crystal	space group	theory	result
Al1 Bi2 Ga1	I-42d	r2SCAN+rVV10	interband ε2 (3 eV) 14; interband ε2 (5 eV) 11
Ca1 Rh2 Sb2	C2/m	DFT (r2SCAN)	nearest neighbours (Rh–Sb) 2.57 Å; nearest neighbours (Ca–Rh) 3.25 Å
Ca3 Mg1 Ni1	C2/m	DFT (r2SCAN)	electrons per atom (filled shells, Ni 3d) 9.1; band centre from the Fermi level (filled shells, Ni 3d) -1.66 eV
brownmillerite Sr2ScGaO5	-	DFT (r2SCAN)	energy above hull 0.0 meV/atom; cohesive energy 5.82 eV/atom; density 4.82 g/cm³
SrCmN2	R-3m	DFT (r2SCAN)	volume 17 Å³ per atom
Ag1 Pt9 Sn2	P4/mmm	DFT (r2SCAN)	volume 16 Å³ per atom
In1 Ti8	I4/mmm	DFT (r2SCAN)	electrons per atom (filled shells, Ti 3d) 2.9; band centre from the Fermi level (filled shells, Ti 3d) -1.16 eV; electrons per atom (filled shells, In 5s) 1.2; band centre from the Fermi level (filled shells, In 5s) -6.28 eV; electrons per atom (filled shells, In 5p) 2.9; band centre from the Fermi level (filled shells, In 5p) -2.43 eV
Ag1 As1 O5 Pd1	C2/c	DFT (r2SCAN)	mean Bader basin volume (Ag) 16.8 Å³; mean Bader basin volume (Pd) 11.2 Å³; mean Bader basin volume (As) 8.0 Å³; mean Bader basin volume (O) 12.5 Å³